compound & symmetry & case & functional & remark & average volume per atom [Å³ per atom] \\
\hline
GaLu2N6Sc3 & #6 & - & r2SCAN & - & 12 \\
Cu2SSiTe3Zn & #7 & - & PET-MAD-S 1.6+D3(BJ) (machine-learned potential) & - & 24 \\
CaMn2Sb2 & #164 & +2% biaxial strain in the (0001) plane & PBEsol & not the ground state & 23 \\
H2STeY2 & #164 & - & MS1 & - & 17 \\